When MoH [#131] is calculated with r²SCAN, the formation energy per atom is 0.2 eV atom⁻¹. When LiHgRhF<sub>6</sub> [#163] (temperature: 300) is calculated with Boltzmann equation in PET-MAD, on a structure that the potential relaxed and DFT didn't, the MLIP-BTE ⟨κ<sub>lat</sub>⟩ at 300 K is 2.23 W/(m K), the κ<sub>L</sub> along the highest-κ<sub>L</sub> direction (BTE, MLIP, 300 K) is 2.27 W/(m K), the lattice thermal conductivity along the least conductive direction at 300 K (BTE, machine-learned potential) is 2.15 W/(m K), the highest-to-lowest directional ratio of lattice thermal conductivity κ<sub>l</sub> at 300 K obtained by solving the BTE with a machine learning potential (MLP) is 1.06, the isotropic average of κ<sub>l</sub> at 300 K in the absence of isotopic disorder (MLFF-based Boltzmann transport calculation) is 2.23 W/(m K) and the mean frequency-normalised phonon linewidth at 300 K from MLIP-based Boltzmann transport is 5.9 %. We ran r²SCAN on ordered BaSn<sub>0.75</sub>Si<sub>0.25</sub>O<sub>3</sub> [#229] and found that its crystal density is 7.07 g/cm^3 and its E<sub>coh</sub> is 5.36 eV atom⁻¹. We ran an optimally tuned hybrid with spin-orbit coupling on HgAl2Se4 [Fd-3m] and found that its calculated VBM–CBM gap is 1.6 eV. We ran r²SCAN+rVV10 on Cs<sub>2</sub>PdCl<sub>6</sub> [#164] and found that its total magnetic moment per atom is 0.0 Bohr magnetons per atom. When NaAu<sub>4</sub>Zn<sub>2</sub> [#139] is calculated with phonons alone in PBEsol, at 300 K, the electron mean free path at 300 K is 21.8 nm. When Na<sub>6</sub>Te<sub>5</sub> [#166] (gap: HSE06, wavelength: 589, thickness: 500) is calculated with r²SCAN with independent particles and HSE06's gap, the variation of the optical absorption onset with polarisation is 0.80 eV, the photovoltaic efficiency limit for an absorber thickness of 500 nm is 12.7 % and the independent-particle electronic dielectric constant is 8.82. We ran r²SCAN on RbScSe<sub>2</sub> [#166] and found that its calculated lowest direct bandgap is 2.38 eV.